Computed values

r²SCAN + SOC predicts that Au₂PtF₆ (P2₁/c) (remark: The undoped crystal's own electrons and holes change the coefficient by 10 μV/K or more up to 10¹⁹ per cm³ at 600 K and up to 10²⁰ at 900 K, and the second set's often at heavier doping and lower temperature too. Those values hang on the gap, and on giving electrons and holes the same relaxation time. r2SCAN usually makes a gap too narrow. HSE06 gives these bands a gap of 1.52 eV) has a undoped Seebeck coefficient with scattering by density of states (300 K) of -22 μV/K, a undoped Seebeck coefficient with scattering by density of states (600 K) of -36 μV/K and a undoped Seebeck coefficient with scattering by density of states (900 K) of 54 μV/K.
r²SCAN + SOC predicts that PdGeO₄ (C2/m) has a undoped Seebeck coefficient with scattering by density of states (900 K) of -732 μV/K.
r²SCAN + SOC predicts that ZrSe₅ (Cmcm) (remark: The undoped crystal's own electrons and holes change the coefficient by 10 μV/K or more up to 10¹⁸ per cm³ at 300 K, up to 10¹⁹ at 600 K and up to 10²⁰ at 900 K, and the second set's often at heavier doping and lower temperature too. Those values, of which some even have their sign reversed, hang on the gap, and on giving electrons and holes the same relaxation time. r2SCAN usually makes a gap too narrow. HSE06 gives these bands a gap of 0.19 eV) has a undoped Seebeck coefficient with scattering by density of states (300 K) of -5 μV/K, a undoped Seebeck coefficient with scattering by density of states (600 K) of 17 μV/K and a undoped Seebeck coefficient with scattering by density of states (900 K) of 21 μV/K.
HSE06 + SOC predicts that GaIrLi₂ (F4̄3m) has a undoped Seebeck coefficient with scattering by density of states (300 K) of -3 μV/K, a undoped Seebeck coefficient with scattering by density of states (600 K) of -8 μV/K and a undoped Seebeck coefficient with scattering by density of states (900 K) of -11 μV/K.